{"compound": "a-InGaZnO₄ (cooling rate 270 K/ps)", "system": "O atom (bonded to 1 Ga and 3 Zn; 2.51 Å from the defect) at interstitial H (charge -1; as H on metal; nearest metals Ga at 1.8 Å, Zn at 1.8 Å, Zn at 2.0 Å, Ga at 2.7 Å and In at 3.5 Å)", "method": "LAK on r2SCAN geometries", "remark": "such values missed their lab check; a learned potential made the glass; usually not the lowest form at this charge", "C_Q(¹⁷O) [MHz]": -3.73}